Calculated properties

r²SCAN+rVV10 gives the band of the Si-N stretch of NH bonded to Hf and Si (one mode per cell) at the reacting site after the step N-H* + Hf(NEtMe)4 → N-Hf(NEtMe)3* + HNEtMe on (101) surface of α-cristobalite SiO2 with 4.9 NH2 groups per nm² (slab model with a cell area of 1.6 nm²) (remark: such values missed their lab check in r2SCAN+rVV10; one of several forms of this termination; the product may have lower forms) a harmonic wavenumber of 938 cm-1.